compound & system & functional & remark & result \\
\hline
H/Si(100)-(2×1) at 1 ML coverage (one H on each dimerized Si) & band of the bend of SiH bonded to three Si (8 modes per cell) at the reacting site after the step Si-H* + Hf(MeCp)2Me(OMe) → Si-Hf(MeCp)2(OMe)* + CH4, 1.2 nm² cell & r2SCAN+rVV10 & not checked against measurements; the product may have lower forms & integrated IR absorption intensity per cell, polarised along the surface normal 1.5 km/mol \\
(101)-oriented alpha-cristobalite SiO$_{2}$ with 4.9 Q3 Si-OH surface sites per nm² & band of the O-H stretch of hydrogen-bonded OH bonded to Si (the higher in wavenumber of 2 such; one mode per cell) at the reacting site after the step O-HfCl3* + HCOOH → O-HfCl2(O2CH)* + HCl (earlier: HfCl4 binds at O-H and loses Cl as HCl), 1.6 nm² cell & GGA-PBEsol & not checked against measurements; another conformer than in r2SCAN+rVV10; the product may have lower forms & integrated IR absorption intensity per cell, polarised along the surface normal 240 km/mol \\
fluorinated α-Al2O3(1-102), with 8.2 terminal F and 8.2 bridging F per nm² & band of the skeletal bend at Al bonded to three F and three O (mixed with the motion of the slab's own bonds; Al-F stretch of F bonded to three Al; 2 modes per cell), 1.2 nm² cell & rev-vdW-DF2 & not checked against measurements; less sure, as it couples to atoms that were held & integrated IR absorption intensity per cell, polarised along the surface normal 0.3 km/mol \\
amorphous InGaZnO4 with 6.9 OH per nm² & band of the wag of CH2 bonded to C and N (mixed with the umbrella of CH3 bonded to C; 2 modes per cell) at the reacting site before the step O-SiH2(NEt2)* + H2O → O-SiH2(OH)* + HNEt2 (earlier: SiH2(NEt2)2 binds at O-H and loses NEt2 as HNEt2), 1.2 nm² cell & GGA-PBEsol & not checked against measurements; one small patch, and a learned potential made the glass; rough, from few k-points & infrared intensity per cell, sum of the two in-plane polarizations 30 km/mol \\
β-Si3N4(0001) with 6.0 NH2 and 6.0 NH per nm² & band of the bend of CH bonded to two C and Ru (mixed with the wag of CH2 bonded to two C; the 2nd highest in wavenumber of 7 such; one mode per cell) at the reacting site after the step Ru(chd)(CO)3 → Ru(chd)(CO)2* + CO (chd = 1,3-cyclohexadiene), 1.5 nm² cell & GGA-PBEsol & not checked against measurements; the product may have lower forms & integrated IR absorption intensity per cell, polarised along the surface normal 0.0 km/mol \\
HfO$_{2}$(001) (monoclinic, hydroxylated, 7.6 bridging OH/nm²) & band of the O-H stretch of OH bonded to two Hf and Mo (one mode per cell) at the reacting site before the step O-H* + O-MoO2Cl* → (O)2MoO2* + HCl (earlier: MoO2Cl2 binds at O-H and loses Cl as HCl), 1.1 nm² cell & GGA-PBEsol & not checked against measurements & integrated IR absorption intensity per cell, polarised along the surface normal 5.7 km/mol \\
ZrO$_{2}$(001) (monoclinic, hydroxylated, 7.5 bridging OH/nm²) & band of the bend of OH bonded to two Zr (the 3rd highest in wavenumber of 3 such; 2 modes per cell) at the reacting site before the step O-H* + HfCl4 → O-HfCl3* + HCl, 1.1 nm² cell & rev-vdW-DF2 & not checked against measurements; less sure, as it couples to atoms that were held & integrated IR absorption intensity per cell, polarised along the surface normal 45 km/mol \\
adsorbate-free Ru(0001) & band of the antisymmetric C-H stretch of CH3 bonded to Si (3 modes per cell) at the reacting site after the step SiMe3* → SiMe2* + Me* (earlier: SiMe3(NMe2) dissociates at its bond to NMe2), 1.0 nm² cell & r2SCAN+rVV10 & not checked against measurements; the product may have lower forms & integrated IR absorption intensity per cell, polarised along the surface normal 1.9 km/mol \\
unpassivated Ge(100) reconstructed into asymmetric dimers with p(2×2) periodicity & band of the rock of CH3 bonded to Si (mixed with the antisymmetric Si-C stretch of CH3 bonded to Si; the 3rd highest in wavenumber of 3 such; 2 modes per cell) at the reacting site after the step SiMe3(NMe2) → SiMe3* + NMe2*, 1.3 nm² cell & GGA-PBEsol & not checked against measurements; the product may have lower forms & integrated IR absorption intensity per cell, polarised along the surface normal 0.1 km/mol \\
adsorbate-free W(110) & band of the umbrella of CH3 bonded to Si and W (mixed with the antisymmetric deformation of CH3 bonded to Si and W; 2 modes per cell) at the reacting site after the step SiMe3(NMe2) → SiMe3* + NMe2*, 1.1 nm² cell & rev-vdW-DF2 & not checked against measurements; the product may have lower forms & integrated IR absorption intensity per cell, polarised along the surface normal 1.7 km/mol \\
Si$_{0.5}$Ge$_{0.5}$(100) surface with OH on the dimer Si and H on the dimer Ge, in a zigzag pattern along each row & band of the O-H stretch of OH bonded to Si (2 modes per cell) at the reacting site before the step O-H* + Hf(NMe2)4 → O-Hf(NMe2)3* + HNMe2, 1.2 nm² cell & GGA-PBEsol & not checked against measurements; one random arrangement of the alloy & integrated IR absorption intensity per cell, polarised along the surface normal 31 km/mol \\
adsorbate-free Mo(110) & band of the bend of CH bonded to two C and Mo (the lower in wavenumber of 2 such; one mode per cell) at the reacting site after the step RuCp2 → Ru(C5H5)* + C5H5*, 1.1 nm² cell & GGA-PBEsol & not checked against measurements; the product may have lower forms & integrated IR absorption intensity per cell, polarised along the surface normal 2.1 km/mol \\